{"formula": "one strontium atom on free-standing monolayer 1H-MoS2 with oxygen in place of one sulfur of the upper face", "case": "binding site reached from above the sheet", "xc": "r2SCAN+rVV10", "remark": "the spin state depends on the k-mesh", "Hirshfeld atomic spin moment, Sr [Bohr magnetons]": 0.00, "N↑ − N↓ [Bohr magnetons]": 2}